First-principles data

SrCaZr2N4 (P4mm); r2SCAN+D3(BJ)-ATM; minimum optical phonon frequency ω_min at the Γ point (imaginary modes negative) -78.42 cm^-1; direction-averaged optical dielectric constant 6.281; static refractive index n(0) averaged over directions 2.506